With hybrid DFT (HSE06), we obtain for Ni2Ti in No. 63 (+2% uniaxial strain along [010]) a frequency of the lowest Γ-point optical mode (negative values denote imaginary frequencies) of 83.65 cm-1.